DD-PBE0 on HSE06 geometries predicts that interstitial H paired with Sn at the Ga position (H_i–Sn_Ga) in hexagonal gallium nitride (q = +1, S = 1/2, approximate Cs symmetry) (remark: this charge is never the stable one) has a combined contribution of all gallium atoms to the net spin magnetisation of 0.06 electrons, a combined contribution of all hydrogen atoms to the net spin magnetisation of 0.05 electrons, a combined contribution of all nitrogen atoms to the net spin magnetisation of 0.50 electrons and a combined contribution of all tin atoms to the net spin magnetisation of 0.38 electrons.